{"formula": "Ag2Cr2SbS6(010) surface", "sg": "C2/m", "case": "slab thickness = 5.4 Å", "xc": "HISS", "calculated E_g [eV]": 1.03}
{"formula": "lead hexafluorozirconate(110) surface", "sg": "Cmme", "case": "slab thickness = 9.3 Å", "xc": "HSE06 hybrid DFT", "calculated E_g [eV]": 6.80}
{"formula": "PdPtTe3S", "sg": "P3m1", "xc": "HSE06+D3(BJ)", "calculated E_g [eV]": 0.00}
{"formula": "RhNaRb2F6(110) surface", "sg": "Fm-3m", "case": "slab thickness = 12.0 Å", "xc": "HISS", "calculated E_g [eV]": 5.29}